Task: estimate the GGA-PBEsol result for ruthenium replacing gallium in zinc blende GaP in F-43m (net charge +1 e) (remark: from a small supercell, whose images affect the defect strongly).
Answer: distance from Ru to P (the 4 nearest P) 2.26 Å and stretching force constant between Ru and P (the 4 nearest P) 10.3 eV/Å²